Q: What does r2SCAN+rVV10 give for the reaction Ru(tmm)(CO)3 → C7H5O3Ru* + H* (by C-H scission; Ru(tmm)(CO)3 = tricarbonyl(trimethylenemethane)ruthenium) at a full inhibitor layer of 1,2,4-triazole (bound by triazole → C2H3N3*; 3.8 per nm²), less one molecule per cell, on clean Ru(0001) surface (1.57 nm² of surface per supercell) (remark: not checked against measurements; the inhibitors move aside, over an unknown barrier; the top may be a constrained point on the way into the layer)?
A: The transition-state energy (relative to the separated reactants) is -1.01 eV and the shift of the transition-state energy by the inhibitor (inhibited less uninhibited surface, each at its best site) is 2.62 eV.

Q: What does rev-vdW-DF2//r2SCAN+rVV10 give for the reaction Mo(cht)(CO)3 → Mo(cht)(CO)2* + CO (Mo(cht)(CO)3 = tricarbonyl(cycloheptatriene)molybdenum) at a full inhibitor layer of butanal (bound by butanal → C4H8O*; 0.9 per nm²) on amorphous Si₃N₄ surface with 4.3 NH₂ nm⁻² and 4.3 NH nm⁻² (1.16 nm² of surface per supercell) (remark: not checked against measurements; an unconfirmed saddle; its edge-sharing tetrahedra may be unusually reactive; one patch of a glass that a learned potential made; the slab has a lower form)?
A: The transition-state energy (relative to the separated reactants) is 0.61 eV, the activation barrier (from the adsorbed state) is 1.43 eV and the shift of the transition-state energy by the inhibitor (inhibited less uninhibited surface, each at its best site) is -0.12 eV.

Task: estimate the rev-vdW-DF2//r2SCAN+rVV10 result for the reaction MoOCl4 → MoOCl3* + Cl* at a full inhibitor layer of acetic acid (bound by AcOH → C2H3O2* + ½ H2; 7.4 per nm²) on clean W(110) surface (1.48 nm² of surface per supercell) (remark: not checked against measurements; the inhibitors move aside, over an unknown barrier; the top may be a constrained point on the way into the layer).
Answer: transition-state energy (relative to the separated reactants) 0.88 eV

Q: What does r2SCAN+rVV10 give for the reaction [C4H9S]* + Ru(tmm)(CO)3 → [C4H9S]Ru(tmm)(CO)2* + CO (Ru(tmm)(CO)3 = tricarbonyl(trimethylenemethane)ruthenium) at a full inhibitor layer of butanethiol (bound by BuSH + OH* → C4H9S* + H2O; 2.7 per nm²) on amorphous TiO2 with 4.1 OH per nm² (1.46 nm² cell) (remark: not checked against measurements; from a constrained structure, not a true saddle; one patch of a glass that a learned potential made)?
A: The transition-state energy (relative to the separated reactants) is 0.67 eV and the activation barrier (from the adsorbed state) is 1.43 eV.

Task: estimate the HSE06-D3(BJ)//r2SCAN+rVV10 result for the ligand transfer O* + NbF5 → O-NbF4* + F*, which hands F to a top Al atom (originally bonded to 3 O) on clean a-Al₂O₃ (periodic surface cell, 1.11 nm² in area) (remark: not checked against measurements; a higher saddle may lie on the way; one patch of a glass that a learned potential made).
Answer: transition-state energy (relative to the separated reactants) -2.64 eV and reverse barrier 0.02 eV

Q: What does rev-vdW-DF2//r2SCAN+rVV10 give for the reaction Ru(tmm)(CO)3 → Ru(tmm)(CO)2* + CO (Ru(tmm)(CO)3 = tricarbonyl(trimethylenemethane)ruthenium) at a full inhibitor layer of aniline (bound by aniline + OH* → C6H6N* + H2O; 3.8 per nm²), less one molecule per cell, on disordered RuO₂ layer on Ru(0001), with 3.8 OH per nm² (a model of ruthenium's native oxide) (1.57 nm² of surface per supercell) (remark: not checked against measurements; from a constrained structure, not a true saddle; its electronic state is in doubt; one patch of a glass that a learned potential made; the true top may be higher)?
A: The transition-state energy (relative to the separated reactants) is 0.97 eV, the activation barrier (from the adsorbed state) is 1.76 eV and the shift of the transition-state energy by the inhibitor (inhibited less uninhibited surface, each at its best site) is 0.39 eV.

Q: What does ωB97M-V//r2SCAN+rVV10 give for the reaction O-[C6H11]* + HfCp(NMe2)3 → O-Hf(C5H5)(NMe2)2* + [C6H11]NMe2 (HfCp(NMe2)3 = (cyclopentadienyl)tris(dimethylamido)hafnium) at a full inhibitor layer of 3-hexyne (bound by hexyne + H* → C6H11*; 2.5 per nm²) on amorphous HfO₂ film surface with an areal OH density of 6.7/nm² (1.19 nm² of surface per supercell) (remark: not checked against measurements; a higher saddle may lie on the way; an unconfirmed saddle; one patch of a glass that a learned potential made)?
A: The transition-state energy (relative to the separated reactants) is 1.28 eV and the activation barrier (from the adsorbed state) is 2.16 eV.

Task: estimate the rev-vdW-DF2//r2SCAN+rVV10 result for the reaction [C4H9S]* + SiH2(NEt2)2 → NEt2* + [C4H9S]SiH2(NEt2) (SiH2(NEt2)2 = bis(diethylamino)silane) at a full inhibitor layer of butanethiol (bound by BuSH → C4H9S* + ½ H2; 5.9 per nm²), less one molecule per cell, on clean Mo(110) surface (1.54 nm² of surface per supercell) (remark: not checked against measurements; from a constrained structure, not a true saddle).
Answer: transition-state energy (relative to the separated reactants) 4.50 eV and activation barrier (from the adsorbed state) 5.00 eV

Q: What does optB88-vdW//r2SCAN+rVV10 give for the reaction Ru(tmm)(CO)3 → Ru(tmm)(CO)2* + CO* (Ru(tmm)(CO)3 = tricarbonyl(trimethylenemethane)ruthenium) at a full inhibitor layer of 1-octanethiol (bound by OctSH → C8H17S* + ½ H2; 6.1 per nm²), less one molecule per cell, on clean Cu(111) surface (1.48 nm² of surface per supercell) (remark: not checked against measurements; a higher saddle may lie on the way; an unconfirmed saddle; the inhibitors move aside, over an unknown barrier)?
A: The transition-state energy (relative to the separated reactants) is 2.80 eV, the activation barrier (from the adsorbed state) is 3.59 eV and the shift of the transition-state energy by the inhibitor (inhibited less uninhibited surface, each at its best site) is 2.84 eV.

Q: What does rev-vdW-DF2//r2SCAN+rVV10 give for the reaction MoCl5 → MoCl5* (between the inhibitors) at a full inhibitor layer of aniline (bound by aniline → C6H6N* + ½ H2; 4.5 per nm²) on clean (100) surface of TiN (1.78 nm² of surface per supercell) (remark: not checked against measurements; the top may be a constrained point on the way into the layer)?
A: The transition-state energy (relative to the separated reactants) is 0.54 eV.

Task: estimate the PBE0-D3(BJ) on r2SCAN+rVV10 geometries result for the reaction Si-O + NH3 → Si-NH2 + H-O of one molecule with one Si-O bond in amorphous Si2N2O (mean over 3 typical bonds) (remark: barely checked against measurements; a learned potential made the glass; probably about 0.2 eV too low, to judge by coupled cluster on molecules; at some sites the attacked bond doesn't fully break; at some sites a higher saddle may lie on the way).
Answer: transition-state energy (relative to the free gas and the empty glass) 2.85 eV

Q: What does rev-vdW-DF2//r2SCAN+rVV10 give for the reaction O-H* + HfCp2Me2 → O-Hf(C5H5)2Me* + CH4 (HfCp2Me2 = bis(cyclopentadienyl)dimethylhafnium) at a full inhibitor layer of bis(dimethylamino)dimethylsilane (bound by SiMe2(NMe2)2 + H* → SiC4H12N* + C2H7N; 2.1 per nm²) on amorphous SiO2 with 4.1 OH per nm² (1.45 nm² cell) (remark: not checked against measurements; one patch of a glass that a learned potential made; the slab has a lower form)?
A: The transition-state energy (relative to the separated reactants) is 0.83 eV, the activation barrier (from the adsorbed state) is 1.63 eV, the shift of the transition-state energy by the inhibitor (inhibited less uninhibited surface, each at its best site) is 1.56 eV, the reaction energy (from the separated reactants to the adsorbed products) is -0.74 eV and the reaction energy (from the separated reactants to the separated products) is -1.41 eV.